r²SCAN+rVV10 predicts that C:H glass (28 at.% H, ρ = 2.498 g/cm³) (remark: a learned potential made the glass; the glass is under strong stress) has a harmonic vibrational heat capacity per unit mass at 100 K of 0.101 kJ/(kg K), a harmonic vibrational heat capacity per unit mass at 150 K of 0.241 kJ/(kg K), a harmonic vibrational heat capacity per unit mass at 200 K of 0.410 kJ/(kg K), a harmonic vibrational heat capacity per unit mass at 250 K of 0.593 kJ/(kg K), a harmonic vibrational heat capacity per unit mass at room temperature of 0.779 kJ/(kg K) and a harmonic vibrational heat capacity per unit mass at 400 K of 1.13 kJ/(kg K). r²SCAN+rVV10 predicts that Te-Se-Sb glass (37 at.% Se and 20 at.% Sb, balance Te) (remark: a learned potential made the glass) has a harmonic vibrational heat capacity per unit mass at 500 K of 0.228 kJ/(kg K) and a harmonic vibrational heat capacity per unit mass at 600 K of 0.228 kJ/(kg K). r²SCAN+rVV10 predicts that amorphous Hf60La30Si10 oxide (remark: a learned potential made the glass; this method failed its lab check; its conductivities tend to be low) has a 100 K thermal conductivity by the Allen-Feldman (AF) method of 0.395 W/m-K, a 150 K thermal conductivity by the Allen-Feldman (AF) method of 0.529 W/m-K, a 200 K thermal conductivity by the Allen-Feldman (AF) method of 0.628 W/m-K, a 250 K thermal conductivity by the Allen-Feldman (AF) method of 0.698 W/m-K, a 400 K thermal conductivity by the Allen-Feldman (AF) method of 0.809 W/m-K and a 500 K thermal conductivity by the Allen-Feldman (AF) method of 0.843 W/m-K. DFT (r2SCAN) predicts that a native O interstitial in Al2O3 glass (mean over sites, Fermi level at the valence band's top, against O2 molecules) (remark: the same calculation in HSE06 failed its lab check; a learned potential made the glass) has a formation energy of the +1 charge state of 0.97 eV, a formation energy of the 0 charge state of 0.88 eV, a formation energy of the -1 charge state of 1.99 eV and a formation energy of the -2 charge state of 2.99 eV. r²SCAN with HSE06's shift gives titanium tantalum germanium oxide glass (Ta/(Ti+Ta+Ge) = 0.3, Ge/(Ti+Ta+Ge) = 0.28) (remark: a learned potential made the glass) a computed Tauc gap of 4.400 eV and a refractive index n at λ = 633 nm of 2.124. r²SCAN+rVV10 predicts that amorphous Hf60La40 oxynitride with 17% N (remark: a learned potential made the glass; this method failed its lab check; its conductivities tend to be low) has a 600 K thermal conductivity by the Allen-Feldman (AF) method of 0.876 W/m-K. r²SCAN+rVV10 predicts that YScZrHfON glass (26.2 at.% Y, 8.7 at.% Sc, 3.7 at.% Zr, 2.9 at.% Hf, 43.8 at.% O and 14.6 at.% N) (remark: a learned potential made the glass) has a mean Born effective charge (BEC) on hafnium atoms of 4.43 e, a mean Born effective charge (BEC) on nitrogen atoms of -3.09 e, a mean Born effective charge (BEC) on oxygen atoms of -2.55 e, a mean Born effective charge (BEC) on scandium atoms of 3.47 e, a mean Born effective charge (BEC) on yttrium atoms of 3.69 e and a mean Born effective charge (BEC) on zirconium atoms of 4.53 e. DFT (r2SCAN) gives interstitial C in amorphous Zr2Al2O7 (mean over sites) (remark: the same calculation in HSE06 failed its lab check; a learned potential made the glass) a (2−/4−) charge transition level above the VBM of 3.36 eV, a (+/2−) charge transition level above the VBM of 2.68 eV and a (2+/4−) charge transition level above the VBM of 2.90 eV. r²SCAN+rVV10 predicts that SiSrON glass (38 at.% Si, 2.9 at.% Sr, 19.5 at.% O and 39.6 at.% N) (remark: a learned potential made the glass) has a mean Born effective charge (BEC) on nitrogen atoms of -2.33 e, a mean Born effective charge (BEC) on oxygen atoms of -1.98 e, a mean Born effective charge (BEC) on silicon atoms of 3.25 e and a mean Born effective charge (BEC) on strontium atoms of 2.54 e. r²SCAN+rVV10 gives SiCaON glass (24.2 at.% Si, 18.2 at.% Ca, 39.8 at.% O and 17.9 at.% N) (remark: a learned potential made the glass) a harmonic vibrational heat capacity per unit mass at 100 K of 0.266 kJ/(kg K), a harmonic vibrational heat capacity per unit mass at 150 K of 0.418 kJ/(kg K), a harmonic vibrational heat capacity per unit mass at 200 K of 0.540 kJ/(kg K), a harmonic vibrational heat capacity per unit mass at 250 K of 0.638 kJ/(kg K), a harmonic vibrational heat capacity per unit mass at room temperature of 0.716 kJ/(kg K) and a harmonic vibrational heat capacity per unit mass at 400 K of 0.828 kJ/(kg K). DFT (r2SCAN) gives Fe-B-Ta glass (35 at.% B and 10 at.% Ta, balance Fe) (remark: a learned potential made the glass) a harmonic vibrational heat capacity per unit mass at 500 K of 0.432 kJ/(kg K) and a harmonic vibrational heat capacity per unit mass at 600 K of 0.443 kJ/(kg K). r²SCAN with HSE06's shift gives amorphous Sb13As6Ge6Se75 (remark: a learned potential made the glass; this method failed a lab check: Tauc gap, between like materials) a computed Tauc gap of 1.382 eV. r²SCAN+rVV10 predicts that amorphous Ta60Ti40 oxide (remark: a learned potential made the glass; this method failed its lab check; its conductivities tend to be low) has an Allen-Feldman thermal conductivity at room temperature of 0.829 W/m-K and a thermal diffusivity coefficient at room temperature of 0.347 mm²/s. DFT (r2SCAN) predicts that Y replacing Ta in Ta2O5 glass (mean over sites) (remark: the same calculation in HSE06 failed its lab check; a learned potential made the glass) has a (0/−) charge transition level above the VBM of 1.47 eV, a (−/2−) charge transition level above the VBM of 0.60 eV and a (0/2−) charge transition level above the VBM of 1.03 eV. DFT (r2SCAN) gives Te-Ge-Se glass (32 at.% Ge and 28 at.% Se, balance Te) (remark: a learned potential made the glass) a static relative permittivity εr of 18.517. r²SCAN+rVV10 predicts that hafnium silicon oxide glass (Hf0.55Si0.45O2) (remark: a learned potential made the glass) has a κ_min (Cahill-Pohl, 300 K) of 0.86 W/m-K, a Cahill–Pohl κ_min in the high-temperature limit of 0.94 W/m-K, a P-wave velocity VP of 4.41 km s⁻¹ and a transverse sound velocity of 2.53 km s⁻¹. r²SCAN+rVV10 gives silicon zinc oxide glass (Zn/(Si+Zn) = 0.34) (remark: a learned potential made the glass) a mean Born effective charge (BEC) on oxygen atoms of -1.67 e, a mean Born effective charge (BEC) on silicon atoms of 3.17 e and a mean Born effective charge (BEC) on zinc atoms of 1.97 e. r²SCAN+rVV10 gives Te-Se-Ge glass (20 at.% Se and 5 at.% Ge, balance Te) (remark: a learned potential made the glass; this method failed its lab check; its conductivities tend to be low) a 100 K thermal conductivity by the Allen-Feldman (AF) method of 0.130 W/m-K, a 150 K thermal conductivity by the Allen-Feldman (AF) method of 0.134 W/m-K, a 200 K thermal conductivity by the Allen-Feldman (AF) method of 0.135 W/m-K, a 250 K thermal conductivity by the Allen-Feldman (AF) method of 0.136 W/m-K, a 400 K thermal conductivity by the Allen-Feldman (AF) method of 0.137 W/m-K and a 500 K thermal conductivity by the Allen-Feldman (AF) method of 0.137 W/m-K. r²SCAN+rVV10 gives Te-Sb-Ge-Sn glass (27 at.% Sb, 22 at.% Ge and 15 at.% Sn, balance Te) (remark: a learned potential made the glass; this method failed its lab check; its conductivities tend to be low) a 100 K thermal conductivity by the Allen-Feldman (AF) method of 0.161 W/m-K, a 150 K thermal conductivity by the Allen-Feldman (AF) method of 0.167 W/m-K, a 200 K thermal conductivity by the Allen-Feldman (AF) method of 0.169 W/m-K, a 250 K thermal conductivity by the Allen-Feldman (AF) method of 0.171 W/m-K, a 400 K thermal conductivity by the Allen-Feldman (AF) method of 0.172 W/m-K and a 500 K thermal conductivity by the Allen-Feldman (AF) method of 0.172 W/m-K. r²SCAN+rVV10 predicts that Si0.408C0.592:H glass (29 at.% H, ρ = 2.321 g/cm³) (remark: a learned potential made the glass) has a κ_min (Cahill-Pohl, 300 K) of 1.7 W/m-K, a Cahill–Pohl κ_min in the high-temperature limit of 2.6 W/m-K, a P-wave velocity VP of 9.49 km s⁻¹ and a transverse sound velocity of 5.79 km s⁻¹. r²SCAN+rVV10 predicts that Ge-Te-As glass (34 at.% Te and 31 at.% As, balance Ge) (remark: a learned potential made the glass; its conductivities tend to be high) has a κ_min (Cahill-Pohl, 300 K) of 0.33 W/m-K, a Cahill–Pohl κ_min in the high-temperature limit of 0.34 W/m-K, a P-wave velocity VP of 2.73 km s⁻¹ and a transverse sound velocity of 1.49 km s⁻¹. DFT (r2SCAN) gives Co-Hf glass (14 at.% Hf, balance Co) (remark: a learned potential made the glass) a ρ of 10.3 g/cm3. r²SCAN+rVV10 gives HfSiON glass (20.8 at.% Hf, 17.7 at.% Si, 30.8 at.% O and 30.8 at.% N) (remark: a learned potential made the glass) a clamped-ion relative permittivity of 4.69 and a total static dielectric constant of 16.2. r²SCAN+rVV10 gives SiSrON glass (34.4 at.% Si, 6.1 at.% Sr, 28.6 at.% O and 30.9 at.% N) (remark: a learned potential made the glass) a κ_min (Cahill-Pohl, 300 K) of 1.2 W/m-K, a Cahill–Pohl κ_min in the high-temperature limit of 1.5 W/m-K, a P-wave velocity VP of 7.05 km s⁻¹ and a transverse sound velocity of 4.01 km s⁻¹.